MgCoZn12 (C2/m) / DFT (r2SCAN) / electronic density of states near the Fermi level (within about 0.4 eV): 0.249 states/eV per atom
KNaSmTaO5 (P4/nmm) / DFT-PBEsol / average volume per atom: 14.6 Å3/atom
CoMoP2 (P63/mmc), neutral Co vacancy, 32-atom cell / vdW-DF-C09 / electronic density of states near the Fermi level (within about 0.4 eV): 0.384 states/eV per atom
Ni9GeSb2 (P4/mmm), Pt_Ni (site 4 of 4), 11.1% Pt / DFT (r2SCAN) / length of lattice vector a: 3.686 Å / lattice parameter c: 11.08 Å / average nearest-neighbor distance at the 12-coordinate dopant site: 2.649 Å / relative change in mean atomic volume: 4.048 %
Sr4Mg3 (P6/mmm), neutral Sr vacancy (8-fold site), 42-atom cell, Mg-rich / hybrid DFT (HSE06) (remark: doubtful: it includes the strain energy of another functional's geometry) / ΔEf: 0.58 eV
Pt5Sn (Cmmm), (010) surface, 11.9 Å film / DFT (r2SCAN) / avg. NN distance rNN: 2.756 Å / height difference between the highest and lowest nuclei in the film: 9.714 Å / shortest interatomic contact: 2.739 Å
LiZnPO4 (I-4), As substituting for P, 1 in 5 / DFT (LDA) / theoretical largest eigenvalue gap in the neighborhood of the Fermi level: 3.902 eV / theoretical gap between the highest occupied and lowest unoccupied levels: 3.902 eV
Ag2GeS2Te (Imm2) / r2SCAN+SOC / theoretical largest eigenvalue gap in the neighborhood of the Fermi level: 0.421 eV / theoretical gap between the highest occupied and lowest unoccupied levels: 0.421 eV
YMn2B2 (I4/mmm) / DFT (r2SCAN) / magnetic moment per atom: 0.67 Bohr magnetons per atom
BaLaNO(100) surface (Pca2_1), 11.1 Å film / rVV10 / theoretical band-gap energy: 0.44 eV
delta-Cr(111) surface, 4.2 Å film / DFT (r2SCAN) (remark: doubtful) / magnetic moment per atom: 1.31 Bohr magnetons per atom
HfNi2Si2 (I4/mmm), Li_Si, 10% Li / r2SCAN+rVV10 / electronic density of states near the Fermi level (within about 0.4 eV): 0.570 states/eV per atom
La6SbBi5 (C2/m), Sn_Bi (site 1 of 3), 1 in 15 / HSEsol / electronic density of states near the Fermi level (within about 0.4 eV): 0.208 states/eV per atom
Cs2BaCd2Te4 (P-1) / ωB97X / theoretical largest eigenvalue gap in the neighborhood of the Fermi level: 6.281 eV / theoretical gap between the highest occupied and lowest unoccupied levels: 6.281 eV
La6CSb2, (111)-oriented film, about 12 Å thick (on the ordered crystal's own axes), with Gd for the outermost La / hybrid DFT (HSE06) / workfunction: 3.35 eV
K2TeBr4I2 (C2/m) / DFT-PBEsol / E_form: -1.10 eV per atom
PtAg3 (I4/mmm) / EAM (force field) / frequency of the lowest Γ-point optical mode (negative values denote imaginary frequencies): 111.7 cm^-1
Zr3AlCN (P-3m1), V_C^0, 36-atom cell / DFT-PBEsol / electronic density of states near the Fermi level (within about 0.4 eV): 0.458 states/eV per atom
BaCuCoF6 (C2) / hybrid DFT (HSE06) / magnetic moment per atom: 0.44 Bohr magnetons per atom
Y3CuO6(110) surface (P-1), 8.6 Å film / hybrid DFT (HSE06) / theoretical smallest valence-to-conduction band gap at the same k-point: 2.346 eV
CsPo(11-20) surface (P6_3/mmc), 9.3 Å film / DFT-PBEsol (remark: doubtful) / workfunction: 3.16 eV
monoclinic Y4Al2O9, V_Y^0 (site 4 of 4), 60-atom cell / CAM-B3LYP (remark: doubtful) / theoretical largest eigenvalue gap in the neighborhood of the Fermi level: 4.950 eV
ordered Mg0.5Hg0.5Te (I-42d) / DFT-PBEsol / Debye temperature ΘD from the average sound velocity: 151.1 K
Rb3KAg2P2 (Pm), neutral K vacancy, 32-atom cell / BEEF-vdW / total spin moment per cell: 1 Bohr magnetons / maximum spin magnetic moment on a single atom: 0.070 Bohr magnetons